Calculated properties

| Compound | Space group | System | Functional | Result |
|---|---|---|---|---|
| CuZnO2 | - | (110) film, about 8 Å thick ({110} on the underlying tetragonal axes) | HSE03 | theoretical band-gap energy 0.24 eV |
| ordered LiGaSi0.5Ge0.5 | P-4m2, no. 115 | neutral Ge_Ga, 24-atom cell, from the pure elements | r2SCAN | formation energy E_f 1.14 eV |